Computed values

orthorhombic magnesium silicon nitride
functional: PBE
mean electron effective mass: 0.35 m_e

orthorhombic TiVP2 (Imm2), ε_biax = +0.8% in the (010) plane
functional: PBE
lattice constant a: 3.224 Å
lattice constant b: 3.237 Å
lattice constant c: 11.19 Å
density: 4.570 g/cm³
mean distance to the nearest neighbour: 2.437 Å
shortest distance from P to its first shell of neighbours: 2.396 Å

rhombohedral ordered Sc0.5Al0.5N (R-3m)
functional: HSE06+D3(BJ)
calculated smallest direct gap: 2.732 eV

monoclinic Sc3In3AlN7 (Cm), (001) in-plane biaxial strain of +3%, no out-of-plane cell relaxation
functional: mBJ
mean electron effective mass: 0.26 m_e

2H-silicon carbide, pressure: 10 GPa
functional: WC
enthalpy relative to the zinc blende structure: 4.81 meV/atom

GeSb2Se4, 2D sheet
functional: LDA
remark: doubtful
electron affinity: 5.53 eV

monoclinic SnGeSi10 (Cm)
functional: PBEsol
volume: 21.2 Å³/atom

orthorhombic CdInAlO4 (Imma), +1.12% shear deformation between [001] and [100]
functional: PBE
mean distance to the nearest neighbour: 2.023 Å
shortest distance from In to its first shell of neighbours: 2.164 Å
longest distance from In to its first shell of neighbours: 2.212 Å

hexagonal ScTi6Nb (P-6m2), +4.5% shear deformation between [1-100] and [0001]
functional: MACE-MPA-0 (machine-learned potential)
energy relative to the unstrained cell: 3.547 meV/atom
shear stress: 1.404 GPa

monoclinic ordered CoNiSi0.5Ge1.5 (Pm), ε_biax = +1.6% in the (001) plane
functional: PBEsol
calculated band gap: 0.00 eV

trigonal InGa2Sb2As (P3m1), (11-20) in-plane biaxial strain of +1%, no out-of-plane cell relaxation
functional: PBEsol
mean distance to the nearest neighbour: 2.635 Å
shortest distance from In to its first shell of neighbours: 2.648 Å
longest distance from In to its first shell of neighbours: 2.757 Å

AgSe (Pnma), on the lattice of AgTe
functional: HSE06@PBE
calculated smallest direct gap: 1.266 eV